TiAg2 in P6/mmm | r2SCAN meta-GGA | permittivity at 633 nm (ε1): -12 | permittivity at 633 nm (ε2): 19
rhombohedral ClNbSe in R3m | r2SCAN+rVV10 | energy of formation: -1.3 eV per atom
rhombohedral NaO6PdSr3 in R-3c | r2SCAN meta-GGA | site moments (Pd): 0.26 μB | site moments (O): 0.11 μB
CdGaAlSe3S in P1 | r2SCAN+rVV10 | electron mass (at 12° from the normal to the ab plane): 0.28 m_e | electron mass (across that direction): 0.20 m_e